First-principles data

L12 Pt3Cu, +3.6% shear strain between [110] and [001]; GGA-PBE; average DOS within approximately ±0.2 eV of the Fermi level: 0.861 states/eV per atom; average v_F: 3.850 10⁵ m/s; energy difference ΔE with respect to the unstrained lattice: 5.894 meV/atom; σ_shear: 3.561 GPa